Simulation summary

compound; space group; system; theory; magnetization M [Bohr magnetons per atom]
Fe₂As₂N₃Br₃; P1; -; MS0; 0.00
MnCo₈Pt₂Pd; Amm2; -; PBEsol; 1.48
UFe2Si2; I4/mmm; +1.5% biaxial strain in the (001) plane; LDA; 0.00
PtNi₇; P6̄m2; -; HSE06; 0.84